Compound & Space group & Method & Bulk modulus [GPa] \\
\hline
Mg4ZrN4 & P-1 & r2SCAN meta-GGA & 113 \\
In$_2$SbSe$_2$ & R$\bar{3}$m & r²SCAN+rVV10 & 26 \\
ordered CsPt$_2$Ge$_{1.5}$Si$_{0.5}$ & Amm2 & r2SCAN meta-GGA & 37 \\
Zr$_3$Ni$_3$InSb$_2$ & Imm2 & r2SCAN meta-GGA & 131 \\